## H2O adsorption complex on clean Mo(110), not dissociated, surface concentration 0.89E14 cm-2
vdW-DF2 results
remark: the same calculation in r2SCAN+rVV10 missed its lab check; at best metastable, as a reacted form is lower in r2SCAN+rVV10
adsorption energy, negative when adsorption is favourable: -0.52 eV

## PH3 adsorbed on Si0.5Ge0.5(100), with OH on each dimer's Si and H on its Ge, on alternate sides of the row, coverage 0.82 per nm², intact
ωB97M-V//r2SCAN+rVV10 results
remark: not checked against measurements; one random arrangement of the alloy
adsorption energy, negative when adsorption is favourable: -0.32 eV

## bis(1-dimethylamino-2-methyl-2-propoxo)nickel adsorbed on α-cristobalite SiO2(101) with 4.9 single silanols per nm², coverage 0.61 per nm², intact
rev-vdW-DF2//r2SCAN+rVV10 results
remark: the same calculation in r2SCAN+rVV10 missed its lab check
adsorption energy, negative when adsorption is favourable: -1.65 eV

## adsorbed CF3 on unpassivated Si(100) with a p(2×2) buckled-dimer reconstruction, not dissociated, surface concentration 0.85E14 cm-2
ωB97M-V//r2SCAN+rVV10 results
remark: the same calculation in r2SCAN+rVV10 missed its lab check; at best metastable, as a reacted form is lower in r2SCAN+rVV10
adsorption energy, negative when adsorption is favourable: -3.07 eV